compound	symmetry	system	theory	remark	surface energy [J/m²]
Li6Cd2O2(O2)3	R3m, no. 160	(01-15) facet	r²SCAN+rVV10	-	0.77
SrNdCrRuO6	P21, no. 4	(010) facet	DFT (r2SCAN)	-	1.51
Co2GeSi	P21, no. 4	(011) facet, without spin polarization	DFT (r2SCAN)	-	1.65
Cu2Sc3S3	I4/mmm, no. 139	(112) facet	DFT (r2SCAN)	perhaps lowered by a distortion	0.54
Co6RhPt	P4/mmm, no. 123	(112) facet	DFT (r2SCAN)	-	2.14
Th2Mn3Al	R-3m, no. 166	(10-11) facet	DFT (r2SCAN)	-	1.42
Co2RhGa4	I4/mmm, no. 139	(101) facet	DFT (r2SCAN)	-	1.32
As2Se3	C2/m, no. 12	(20-1) facet	r²SCAN+D4	-	0.24
HfN2	I4/mcm, no. 140	(114) facet	DFT (r2SCAN)	-	1.65
V3CrGa2N2	P3m1, no. 156	(10-11) facet	DFT (r2SCAN)	-	1.76
NbNiSi	P-62m	(11-21) surface, no spin	DFT (r2SCAN)	-	2.19
BaCa2MnPHF4	R-3m	(0001) surface	DFT (r2SCAN)	-	0.27
Sr2ErRuO6	P21/c, no. 14	(11-1) facet	DFT (r2SCAN)	-	1.23
ZrWN2	Pnma, no. 62	(110) facet	DFT (r2SCAN)	-	2.13
V3ZnN	R-3m	(02-21) surface	DFT (r2SCAN)	-	2.33
Co2(CN2)N	P-4m2, no. 115	(201) facet	DFT (r2SCAN)	-	0.93